At the revPBE level, PbBiAu$_4$ (F$\bar{4}$3m) (remark: doubtful: it includes the strain energy of another functional's geometry) shows an energy of mixing from Au2Pb and Au2Bi in the Fd-3m structure of -6.166 meV/atom.